With HSE06 hybrid DFT, we obtain for Ni on Al's site in wurtzite AlN (P63mc) (charge -2, 1 unpaired electron) a distance from Ni to N (the nearest N) of 2.05 Å, a distance from Ni to N (the 2nd to 3rd nearest N) of 2.08 Å and a distance from Ni to N (the 4th nearest N) of 2.09 Å.